Q: What does rev-vdW-DF2//r2SCAN+rVV10 give for the reaction [C5H7O2]* + WCl5 → Cl* + [C5H7O2]WCl4* at a full inhibitor layer of acetylacetone (enol) (bound by Hacac → C5H7O2* + ½ H2; 3.4 per nm²) on bare TiN(100) (1.78 nm² cell) (remark: not checked against measurements; other bonds change too)?
A: The reaction energy to the adsorbed products, relative to the separated reactants is -0.99 eV.

Task: estimate the ωB97M-V//ωB97X-D3(BJ) result for the gas-phase dissociation WOCl4(PMe3)⁺ (in loosely held pieces) → WOCl4⁺ + PMe3 (remark: not checked against measurements).
Answer: dissociation energy D_0 3.01 eV

Q: What does CCSD(T)//ωB97X-D3(BJ) give for the gas-phase ion-pair formation e⁻ + RuEt(CO)2 → Ru(CO)2⁻ + C2H5⁺ + e⁻ (remark: not checked against measurements)?
A: The thermodynamic threshold (T = 0 K) is 9.25 eV.

Task: estimate the ωB97M-V//r2SCAN+rVV10 result for the etch reaction ZnF2(s) + 2 pyridine(g) → ZnF2(py)2(g) (py = pyridine) of bulk ZnF2 [P42/mnm] (remark: only r2SCAN+rVV10 has a lab check's verdict).
Answer: ΔE_overall per atom removed 0.64 eV

Task: estimate the r2SCAN + SOC result for intermetallic Na2HgPb [Cmcm, No. 63] (DFT structure at the r2SCAN level, a axis longest and c shortest).
Answer: ballistic conductance per unit area across the (111) plane 0.0932 ×10¹⁵ S/m²

Task: estimate the scalar-relativistic ωB97M-V result for an isolated Fe⁰–Pd⁰ atom pair (lowest potential curve found, separated-atom asymptote set to zero) (remark: not checked against measurements).
Answer: interaction energy at a separation of 0.7 Å 554.6 eV, interaction energy at a separation of 0.8 Å 318.1 eV, interaction energy at a separation of 0.9 Å 190.3 eV, interaction energy at a separation of 1 Å 116.8 eV, interaction energy at a separation of 1.1 Å 72.96 eV and interaction energy at a separation of 1.2 Å 45.96 eV

Task: estimate the LAK result for Ru2Si (ruthenium silicide) [Pnma, No. 62] (remark: not checked against measurements).
Answer: total Fermi surface area, summed over both spins 24.6 Å⁻², vF (Fermi-surface average) 3.42 ×10⁵ m/s and DOS at EF 0.723 states/(eV atom)

Task: estimate the r2SCAN with semicore states result for an O atom (bonded to 1 In and 2 Ga at 1.80 to 2.11 Å) in amorphous In-Ga-Zn oxide (In:Ga:Zn = 1:2:1) (defect-free, quenched sample 3) (remark: such values missed their lab check; a learned potential made the glass).
Answer: oxygen-17 quadrupolar coupling C_Q 4.74 MHz